Simulation summary

According to r2SCAN, rhombohedral ordered Mg₀.₅Zn₀.₅SiO₃ (R3, no. 146) (uniaxial strain ∥ [112̄0]: -3.6%) has an energy relative to the unstrained structure of 13.96 meV per atom and a σ (uniaxial, tension positive) of -13.88 GPa.
According to r2SCAN, trigonal InBAlN₃ (P3m1, no. 156) has a CBM effective mass of 0.31 m0.
At the PBEsol level, hexagonal TiMo₃N₄ (P6̄m2, no. 187) shows a formation energy of -0.88 eV/atom.
According to MACE-MPA-0 (machine-learned potential), cubic La₂ZnHfO₆ (Fm3̄m, no. 225) has a cell volume per atom of 13.3 Å^3/atom.
At the MACE-MPA-0 (machine-learned potential) level, rhombohedral ordered Sc₀.₆In₀.₂Al₀.₂N (R3m, no. 160) (remark: without LO-TO splitting) shows a highest phonon wavenumber at q = 0 (without LO–TO splitting) of 647 1/cm.
According to vdW-DF-C09, hexagonal ordered InGa₀.₅Al₀.₅O₃ (P6̄m2, no. 187) has a direction-averaged hole mass m_h (harmonic mean) of 1.803 m0.
According to r2SCAN, rhombohedral ordered MgSn₀.₅Si₀.₅O₃ (R3, no. 146) has a theoretical band-gap energy of 4.40 eV.
According to PBE, monoclinic ordered Sn₀.₃Ge₀.₄Si₀.₃ (Cm, no. 8) ((100) in-plane biaxial strain of +1.6%, no out-of-plane cell relaxation) has a mean nearest-neighbour (NN) spacing of 2.547 Å, a shortest bond length from Sn to its first coordination sphere of 2.609 Å and a longest Sn bond length in the first coordination shell of 2.717 Å.
At the r²SCAN+rVV10 level, trigonal WVS₄ (P3̄m1, no. 164) (remark: doubtful: it includes the strain energy of another functional's geometry) shows a formation energy of -1.03 eV/atom.
When unstrained Co3InSnS2 (rhombohedral, R-3m) is measured, a = 5.32 Å. At the PBE level, rhombohedral Co₃InSnS₂ (R3̄m, no. 166) ((112̄0)-plane biaxial strain: +3%) shows an a-axis lattice constant of 5.404 Å, a lattice parameter c of 14.03 Å, a theoretical density of 6.815 g/cm3, a mean nearest-neighbour (NN) spacing of 2.326 Å, a shortest bond length from Sn to its first coordination sphere of 2.612 Å and a longest Sn bond length in the first coordination shell of 2.702 Å.
According to PBEsol, tetragonal La₂VCrO₆ (P4/mmm, no. 123) has a magnetic moment per atom of 0.46 μB/atom.
At the PBE level, orthorhombic TiGeO₄ (Cmmm, no. 65) ((001)-plane biaxial strain: +0.8%) (remark: without LO-TO splitting) shows a highest phonon wavenumber at q = 0 (without LO–TO splitting) of 758 1/cm.